formula	space group	system	functional	remark	E_surf [J m⁻²]	measured
CsCl-type CoTi (1 1 0)	-	thickness t = 4.2 Å	r²SCAN	doubtful: it includes the strain energy of another functional's geometry	2.22	-
CdZnSSe	P3m1	(11-20) surface, 6.1 Å film	PBE	doubtful: it includes the strain energy of another functional's geometry	0.30	-
Li₄Cu₂AgAl (112̄0)	R3̄m, #166	thickness t = 8.5 Å	PET-OMat-S (machine-learned potential)	-	0.54	-
HfO₂ (hafnium oxide)	P2₁2₁2, #18	(0 1 0) surface plane, thickness t = 7.7 Å	PBEsol	-	2.77	-
CaF₂ (calcium fluoride)	Fm3̄m, #225	(3 1 1) surface plane, thickness t = 9.7 Å	PBEsol	doubtful: it includes the strain energy of another functional's geometry	1.03	CaF2 (Fm-3m): surface energy 0.45 J/m² (298 K)
Mo (molybdenum)	Im3̄m, #229	(1 1 0) surface plane, thickness t = 6.7 Å	WC	doubtful: it includes the strain energy of another functional's geometry	3.21	Mo (Im-3m): mean surface energy 1.96 J/m² (solid at melting point)
scheelite-type lead tungstate (0 0 1)	I4₁/a, #88	thickness t = 11.6 Å	PET-OMat-S (machine-learned potential)	-	0.22	-
WCoSi (1 0 0)	Pnma, #62	thickness t = 9.0 Å	PW91	doubtful: it includes the strain energy of another functional's geometry	3.09	-
AgRu	P-6m2	(11-20) surface, 5.4 Å film	PBEsol	-	1.62	-
NbCr₃C₄ (1 0 0)	C2/m, #12	thickness t = 14.4 Å	PET-OMat-S (machine-learned potential)	-	2.05	-
tetragonal silver gallium sulfide (1 1 0)	-	thickness t = 6.0 Å	PBE+D3(BJ)	doubtful: it includes the strain energy of another functional's geometry	0.64	-
SnGeSb₂Te₅ (0 1 0)	Cm, #8	thickness t = 6.1 Å	MACE-MPA-0 (machine-learned potential)	-	0.08	-
TiAl2	Cmmm	(100) surface, 7.8 Å film	EAM (force field)	-	1.05	-
MnZnTe₂ (112̄0)	R3m, #160	thickness t = 6.5 Å	PET-OMat-S (machine-learned potential)	not the ground state	0.29	-
GaInAsBi (112̄0)	R3m, #160	thickness t = 4.5 Å	PBEsol	doubtful: it includes the strain energy of another functional's geometry	0.41	-
CsCl-type IrAl (1 1 0)	-	thickness t = 12.7 Å	PBEsol	-	2.02	-